Simulation summary

C₁₇H₁₅N₅O₂ [P1]; r2SCAN+rVV10 shifted to the HSE06 gap; refractive index at long wavelengths 1.88; electronic permittivity 3.55; refractive index at 589 nm 1.98; birefringence at long wavelengths 0.439; birefringence at 589 nm 0.535; Abbe number 10